First-principles data

Q: What does r2SCAN+rVV10 give for the band of the rock of CH3 bonded to Si (mixed with the wag of SiH2 bonded to C and Si; the higher in wavenumber of 2 such; 2 modes per cell) at the reacting site after the step SiH3CH3(g) → SiH2CH3* + H* (at two bonded surface atoms (bare Si and bare Si)) on Si(110) covered with hydrogen except at the reacting site (cell area 1.3 nm²) (remark: the product may have lower forms)?
A: The lowest harmonic normal-mode frequency within the band is 867 cm^-1, the highest harmonic normal-mode frequency within the band is 885 cm^-1, the ω_harm for an E-field along the surface normal is 868 cm^-1 and the harmonic frequency ω as probed by a surface-parallel IR field is 875 cm^-1.

Task: estimate the r2SCAN+rVV10 result for the band of the Si-N stretch of NH2 bonded to Hf and Si (mixed with the motion of the slab's own bonds; 2 modes per cell) at the reacting site after the step N-H* + HfCl4 → N-HfCl3* + HCl on (101)-oriented alpha-cristobalite SiO2 with 4.9 surface NH2 sites per nm² (cell area 1.6 nm²) (remark: such values missed their lab check in r2SCAN+rVV10; one of several forms of this termination; the product may have lower forms).
Answer: lowest harmonic normal-mode frequency within the band 824 cm^-1, highest harmonic normal-mode frequency within the band 843 cm^-1, ω_harm for an E-field along the surface normal 837 cm^-1 and harmonic frequency ω as probed by a surface-parallel IR field 832 cm^-1

Q: What does r2SCAN+rVV10 give for the band of the torsion of OH bonded to Si (mixed with the bend of NH bonded to two Si; 3 modes per cell) on β-Si3N4(0001) with 6.0 OH and 6.0 NH per nm² (1.5 nm² cell) (remark: such values missed their lab check in r2SCAN+rVV10; less sure, as it couples to atoms that were held)?
A: The lowest harmonic normal-mode frequency within the band is 579 cm^-1 and the highest harmonic normal-mode frequency within the band is 587 cm^-1.